Calculated properties

When Ca2ZnO3 [Immm] is calculated with DFT-PBEsol (remark: doubtful: it includes the strain energy of another functional's geometry), the enthalpy of formation is -2.59 eV per atom. When In2BAsSb2 [Pm] is calculated with PET-MAD-S 1.6 (machine-learned potential), the enthalpy of formation is 0.09 eV per atom. When Li4MoO4 [I4/m] is calculated with DFT-PBEsol, the enthalpy of formation is -1.95 eV per atom. When Si3C2Ge [I-4m2] is calculated with DFT (r2SCAN), the enthalpy of formation is 0.14 eV per atom. We ran PBE+D3(BJ) on Sn2W2S7Se [P3m1] and found that its enthalpy of formation is -0.47 eV per atom. We ran AM05 on β-MgPd3 [Pm-3m] and found that its enthalpy of formation is -0.44 eV per atom. When Zn3BiPAs2 [P-6m2] is calculated with DFT (r2SCAN), the enthalpy of formation is 0.10 eV per atom. When TaNbSe5 [I4mm] is calculated with DFT-PBEsol, the enthalpy of formation is -0.22 eV per atom. When a sheet of CdCl2 is calculated with PET-MAD-S 1.6 (machine-learned potential), the enthalpy of formation is -1.37 eV per atom. We ran AM05 on Ga4AlP2As3 [I-4m2] (remark: doubtful: it includes the strain energy of another functional's geometry) and found that its enthalpy of formation is -0.37 eV per atom. We ran PBEsol+D3 on AgLiSO4 [P63] and found that its enthalpy of formation is -1.36 eV per atom. When thorium diantimonide [P4/nmm] is calculated with DFT-PBEsol, the enthalpy of formation is -0.80 eV per atom. We ran DFT-PBEsol on MgZn3S2Se2 [Amm2] and found that its enthalpy of formation is -0.86 eV per atom. When KLaTi2O6 [P4/mmm] is calculated with DFT-PBE, the enthalpy of formation is -3.04 eV per atom. We ran rev-vdW-DF2 on In2Ge2O5 [P-3m1] and found that its enthalpy of formation is -1.22 eV per atom. We ran DFT (r2SCAN) on a sheet of InTe and found that its enthalpy of formation is -0.46 eV per atom. We ran DFT (r2SCAN) on PdSe [Fm-3m] and found that its enthalpy of formation is -0.26 eV per atom. We ran SevenNet-0 (machine-learned potential) on Sr2ZrGeO6 [C2/m] and found that its enthalpy of formation is -2.78 eV per atom. When SnSi4C5 [Imm2] is calculated with PBE+D3(BJ) (remark: doubtful: it includes the strain energy of another functional's geometry), the enthalpy of formation is -0.02 eV per atom. We ran DFT-PBEsol on Mg2Ni3O8 [P63mc] and found that its enthalpy of formation is -1.35 eV per atom. When Pb2HfRuO6 [C2/m] is calculated with PW91 (remark: doubtful: it includes the strain energy of another functional's geometry), the enthalpy of formation is -1.87 eV per atom. When CuSbCl2I2 [P3m1] is calculated with PBE+D3(BJ), the enthalpy of formation is -0.40 eV per atom. We ran SevenNet-0+D3(BJ) (machine-learned potential) on Mg2CdZn2O5 [R3m] and found that its enthalpy of formation is -1.86 eV per atom. When SbGaSe2Te [R3m] is calculated with PET-OMAD-S+D3(BJ) (machine-learned potential), the enthalpy of formation is -0.25 eV per atom. We ran DFT-PBEsol on SrTi2HfO6 [P4/mmm] and found that its enthalpy of formation is -2.85 eV per atom. When Cd4HgSe5 [I-4] is calculated with DFT-PBE, the enthalpy of formation is -0.58 eV per atom. Measurements on FeBr2 (P-3m1) find a formation enthalpy of -249.8 kJ/mol, or -0.863 eV/atom (298 K). We ran DFT (LDA) on CdI2-type iron(II) bromide (remark: doubtful: it includes the strain energy of another functional's geometry) and found that its enthalpy of formation is -0.60 eV per atom. When Ge4InBi3Te10 [Pm] is calculated with DFT-PBEsol (remark: doubtful), the enthalpy of formation is -0.11 eV per atom. We ran PBEsol+D3 on silver hexafluorosilicate [Fm-3m] and found that its enthalpy of formation is -2.31 eV per atom. Experiment gives GdAlO3 (perovskite, Pnma) a formation enthalpy of -1785 kJ/mol (298 K). When gadolinium aluminate [C2/m] is calculated with SevenNet-l3i5 (machine-learned potential), the enthalpy of formation is -3.06 eV per atom. When defect chalcopyrite cadmium gallium selenide is calculated with PET-OMAD-S (machine-learned potential), the enthalpy of formation is -0.59 eV per atom. We ran DFT (r2SCAN) on Mo2Ru2CN3 [P3m1] and found that its enthalpy of formation is 0.17 eV per atom.